formula; space group; case; method; result
In4Ga3AlSb8; Pm; Zn substituting for Ga (site 1 of 3), 1 in 6; DFT-PBEsol; calculated gap between filled and empty levels 0.000 eV
Zn₃MoN₄; #31; S incorporated on the N sublattice (site 2 of 3), site fraction 1/16; HISS; "calculated gap between filled and empty levels 1.981 eV; net spin moment of the cell 1 μB; largest spin moment on one atom 0.500 μB"